Computed values

formula; case; method; remark; activation barrier from the separately adsorbed reactants [eV]
the reaction Rh(chd)* + O* → Rh* + cyclo[CH(O)CHCH2CH2CHCH]* on Rh(100); chd: 1,3-cyclohexadiene; RPBE//rev-vdW-DF2; "the saddle is only one stage's, and another may be higher; a lower path, on which other bonds change too, may exist; the barrier may be too low, as DFT didn't follow the whole path; the barrier may be far too high, as the path may not begin at the reactant's lowest pose; DFT didn't follow the whole path"; 1.37